Computed values

CdSbO3 in No. 146, Al substituting for Cd (site 1 of 2), 1 of 8 replaced by GGA-PBEsol -> mean distance from the doped site to its 6 nearest neighbours 2.018 Å, change in volume per atom -2.841 %